DFT results

Within transition-state theory on r2SCAN+rVV10, the reaction O-H* + Ru(EtCp)2 → O-Ru(EtCp)* + EtCpH (Ru(EtCp)2 = bis(ethylcyclopentadienyl)ruthenium) on methylated amorphous SiO2 (a model of SiOCH), with 2.8 Si-CH3 and 1.4 OH per nm² (1.45 nm² cell, gas at 10 Pa) (remark: not checked against measurements; one patch of a glass that a learned potential made; the slab may have a lower form) is found to have an Ea,des of the gaseous product at 250 °C (Arrhenius) of 1.62 eV, a log10 of the pre-exponential of the product desorption step in s⁻¹ at 250 °C of 19.2 and a common logarithm of k_des in s⁻¹ for the volatile product at 250 °C of 3.7.